Simulation summary

cation-anion co-doped m-HfO₂ (P21/c), Ta on 6.25% of cation sites, N on 3.12% of anion sites, stress-free, one quasi-random Hf30Ta2O62N2 cell | HSE06 on r2SCAN+rVV10 geometries (remark: not checked against measurements) | calculated band gap (counting any defect levels) 4.96 eV
a-InGaZnO₄ (cooling rate 3 K/ps), In atom (bonded to 6 O; 3.88 Å from the defect) at an O vacancy (charge 0; the missing O was bonded to 1 Ga and 2 Zn; nearest metals Ga at 1.4 Å, Zn at 1.8 Å, Zn at 1.9 Å, Ga at 2.9 Å and Ga at 3.0 Å) | HSE06 on r2SCAN geometries (remark: such values missed their lab check, which had only other elements; a learned potential made the glass) | quadrupole coupling C_Q of ¹¹⁵In 196 MHz
gas-phase reaction Si(CH3)3(N(CH3)2) + Si(NH2)4 → Si(CH3)3(NH2) + Si(NH2)3(N(CH3)2), second reactant: a molecular model of an amino group; surface modeled: silicon nitride | ωB97M-V//ωB97X-D3(BJ) (remark: not checked against measurements) | reaction enthalpy at 298 K 2.8 kJ/mol | Gibbs energy of reaction at 100 °C and 1 bar -2.9 kJ/mol | Gibbs energy of reaction at 200 °C and 1 bar -4.5 kJ/mol | Gibbs energy of reaction at 300 °C and 1 bar -6.0 kJ/mol | Gibbs energy of reaction at 400 °C and 1 bar -7.6 kJ/mol
H2S adsorbed on α-quartz SiO2(10-10) with 7.6 vicinal silanols per nm², coverage 0.76 per nm², intact | RPBE-D3//r2SCAN+rVV10 (remark: the same calculation in r2SCAN+rVV10 missed its lab check) | adsorption energy (negative if bound) -0.34 eV
the gas-phase dissociative ionization e⁻ + GaMe2(NMe2) → GaMe(NMe2)⁺ + CH3 + 2 e⁻ | CCSD(T)//ωB97X-D3(BJ) (remark: not checked against measurements) | thermochemical threshold energy at 0 K 9.44 eV
Ag substituting for Cu at the (101)[010] symmetric tilt grain boundary in θ-CuAl₂, 4.34 solute atoms per nm² | r²SCAN (remark: a lower structure of the clean boundary exists; the solute changed the boundary's structure) | shortest Ag-Al distance 2.59 Å | shortest Ag-Cu distance 2.61 Å | Bader charge of the Ag solute -1.50 e | expansion normal to the boundary, relative to the clean one 0.38 Å
gaseous Hf(EtCp)⁺, singlet, cation of: (ethylcyclopentadienyl)hafnium | ωB97X-D3(BJ) (remark: a ground state's spin is unsure) | shortest Hf-C distance (center to ligand) 2.395 Å | longest Hf-C distance (center to ligand) 2.447 Å
sublimation Ga2(C8H15N2)2(Et)4(s) → Ga2(C8H15N2)2(Et)4(g) (C8H15N2 has SMILES CCC(C)N=C1CCC[N-]1), molecular crystal, space group P21/c, 2 formula units per primitive cell, hypothetical packing copied from the Al analogue | r2SCAN-D4//rev-vdW-DF2 (remark: the same calculation in rev-vdW-DF2 missed its lab check on differences between like compounds) | static sublimation energy (no vibrations) 145.2 kJ/mol | sublimation enthalpy at 298 K 142.4 kJ/mol | D4 dispersion part of the static sublimation energy 103.6 kJ/mol
isolated neutral Si–Se diatomic system, lowest electronic state found, head-on collision, by centre-of-mass energy | scalar-relativistic PBE0 (remark: not checked against measurements) | distance of closest approach (at 1000 eV) 0.4941 Å | distance of closest approach (at 3000 eV) 0.3248 Å
the gas-phase reaction NbHCl4 → NbCl3 + HCl | PBE0-D3(BJ) (remark: not checked against measurements) | reaction enthalpy at 298 K 161.3 kJ/mol | reaction entropy at 298 K and 1 bar 166 J/(mol K)
In-Ga-Zn oxide (amorphous, 2:1:1 metal atomic ratio), In atom (bonded to 6 O; 3.67 Å from the defect) at an O vacancy holding one H (charge +1; as H on metal; the missing O was bonded to 2 In, 1 Ga and 1 Zn; nearest metals In at 2.1 Å, Zn at 2.2 Å, In at 2.2 Å, Ga at 2.5 Å and Zn at 3.0 Å) | LAK on r2SCAN geometries (remark: such values missed their lab check, which had only other elements; a learned potential made the glass) | quadrupole coupling C_Q of ¹¹⁵In -257 MHz
interstitial N at the metastable form of the coincidence interface of Si-terminated NiSi2(111) with N-terminated TiN(111), one solute atom per 0.88 nm², matched at 7:12 surface cells, rotated by 10.9°, TiN strained by -2.8% and -2.8% | GGA-PBEsol (remark: the same calculation in r2SCAN missed its lab check; an idealized interface, with no sites tried inside the TiN; the clean interface may be only metastable; the conductor would break within itself first; the fracture surfaces are metastable) | Rice-Wang change in the work of separation per solute atom (negative if embrittling) (solute on the NiSi2 fracture surface) -0.33 eV